Calculated properties

monoclinic Y2MgAg6 in C2/m by r²SCAN => L* value 76, CIELAB a* -2, b* coordinate in CIELAB colour space 3, C* (CIELAB color) 3
tetragonal PdCu9Au2 in P4/mmm by r²SCAN => L* value 85, CIELAB a* 1, b* coordinate in CIELAB colour space 8, C* (CIELAB color) 8
tetragonal Ba4Mg3Au in P4/mmm by r²SCAN => L* value 76, CIELAB a* -5, b* coordinate in CIELAB colour space 0.00, C* (CIELAB color) 5
triclinic KH2C10O8S4 in P-1 by r²SCAN => L* value 46, CIELAB a* -8, b* coordinate in CIELAB colour space 7, C* (CIELAB color) 10
tetragonal TiWMn2 in P4/mmm by r²SCAN => L* value 83, CIELAB a* 1, b* coordinate in CIELAB colour space 2, C* (CIELAB color) 2
tetragonal HfZrRu in I4mm by r²SCAN => L* value 78, CIELAB a* -1, b* coordinate in CIELAB colour space -3, C* (CIELAB color) 3
Mg5Pd3Ag in P63/mcm by r²SCAN => L* value 89, CIELAB a* 2, b* coordinate in CIELAB colour space 16, C* (CIELAB color) 16
LaLuNi2Si4 in Amm2 by r²SCAN => L* value 75, CIELAB a* 1, b* coordinate in CIELAB colour space 2, C* (CIELAB color) 2
tetragonal V4FeRh in P4/mmm by r²SCAN => L* value 82, CIELAB a* 0.00, b* coordinate in CIELAB colour space 3, C* (CIELAB color) 3
tetragonal TaSiAs in P4/nmm by r²SCAN => L* value 75, CIELAB a* 2, b* coordinate in CIELAB colour space -3, C* (CIELAB color) 4
ScHfRhIr in F-43m by r²SCAN => L* value 68, CIELAB a* 8, b* coordinate in CIELAB colour space 7, C* (CIELAB color) 11
cubic CaYAl4 in F-43m by r²SCAN => L* value 82, CIELAB a* -7, b* coordinate in CIELAB colour space 1, C* (CIELAB color) 7
monoclinic Sc4BBr2Cl3 in C2/m by r²SCAN => L* value 58, CIELAB a* 4, b* coordinate in CIELAB colour space 18, C* (CIELAB color) 19
tetragonal BaPdCu5P2 in P4/mmm by r²SCAN => L* value 75, CIELAB a* 0.00, b* coordinate in CIELAB colour space 8, C* (CIELAB color) 8
monoclinic ordered BaSn0.5Ge0.5 in P21/m by r²SCAN => L* value 71, CIELAB a* 2, b* coordinate in CIELAB colour space -5, C* (CIELAB color) 5
orthorhombic NiPTe in Pmn21 by r²SCAN => L* value 79, CIELAB a* 1, b* coordinate in CIELAB colour space 0.00, C* (CIELAB color) 1
orthorhombic La2Pt5Zn3 in Ibam by r²SCAN => L* value 78, CIELAB a* -1, b* coordinate in CIELAB colour space 1, C* (CIELAB color) 1
A15 V3Co by r²SCAN => L* value 87, CIELAB a* -3, b* coordinate in CIELAB colour space 6, C* (CIELAB color) 6
orthorhombic ScPdB4 in Pbam by r²SCAN => L* value 70, CIELAB a* 1, b* coordinate in CIELAB colour space -2, C* (CIELAB color) 2
monoclinic Pd3Cu2Au4 in C2/m by r²SCAN => L* value 81, CIELAB a* 1, b* coordinate in CIELAB colour space 6, C* (CIELAB color) 6
trigonal V3Cr8Al in P3m1 by r²SCAN => L* value 83, CIELAB a* -1, b* coordinate in CIELAB colour space 0.00, C* (CIELAB color) 1
MnRhGe in Ima2 by r²SCAN => L* value 75, CIELAB a* 3, b* coordinate in CIELAB colour space -3, C* (CIELAB color) 5
Pd8GaTe2 in Immm by r²SCAN => L* value 81, CIELAB a* -1, b* coordinate in CIELAB colour space 8, C* (CIELAB color) 8
trigonal dibarium nitride in P-3m1 by r²SCAN+rVV10 => L* value 59, CIELAB a* -1, b* coordinate in CIELAB colour space -5, C* (CIELAB color) 5